Compound; Case; Theory; Remark; Ground-state q_Bader(Hf) [e]; Bader charge on core-ionised Hf, counting the hole's positive charge [e]
hydroxyl-terminated monoclinic HfO₂ (1̄11) (terminal OH: 2.3 nm⁻², bridging OH: 2.3 nm⁻², H₂O: 2.3 nm⁻²); "surface Hf atom (bonded to 6 O, and to O of the adsorbate; 1.9 Å below the adsorbate-free surface's top heavy atom) beside intact adsorbed RuO4, coverage 0.76 per nm²"; r2SCAN on r2SCAN+rVV10 geometries; a bond of the surface opens; 2.67; 2.83